Computed values

crystal  symmetry  method  remark  net moment [μB per atom]
intermetallic Ca8PbBi5  No. 82  r2SCAN+rVV10  -  0.00
scandium hafnium carbide (ScHf4C5)  No. 166  r²SCAN  -  0.00
HfAsSe  Immm  HSE  -  0.00
ErNi3Al9  R32  r²SCAN  4f moments left out  0.00
calcium tantalum oxide (CaTa4O10)  No. 1  r²SCAN  -  0.00
SrB6  Pm-3m  r²SCAN  -  0.00
intermetallic PdZnIn  No. 62  r2SCAN+rVV10  -  0.00
double perovskite O6ScSr2Ta  No. 14  r²SCAN  -  0.00
intermetallic La2Ni3Ga  No. 166  r²SCAN  -  0.00
barium titanium niobium oxide (BaTi2Nb2O6)  No. 123  HSE  -  0.00
CaCdSi2P4  I-4  r²SCAN  -  0.00
barium aluminum arsenide (Ba3Al2As4)  No. 62  HSEsol  -  0.00
lanthanum tin telluride (La8Sn5Te)  No. 82  r²SCAN  the magnetic order is undecided  0.13
orthorhombic indium monosulfide  -  HSE06+D3  -  0.00
As3STe2  No. 164  vdW-DF-cx  -  0.00
RbSO2F (rubidium fluorosulfite)  No. 11  rev-vdW-DF2  -  0.00
Na2CuFeO4  P2/m  HSE  the magnetic order is undecided  0.52
M'-type yttrium tantalate  -  r²SCAN  -  0.00
ZnMn2O4  I41/amd  r2SCAN+U  -  0.00
AlNdO6Te  No. 163  r²SCAN  4f moments left out  0.00
Rb3MnH5  I4/mcm  r²SCAN  -  0.00
galaxite (manganese aluminum oxide)  -  r2SCAN+U  -  0.00
CdPo (cadmium polonide)  No. 216  r2SCAN+rVV10  -  0.00
Sr3Si2As4  C2/c  r2SCAN+rVV10  -  0.00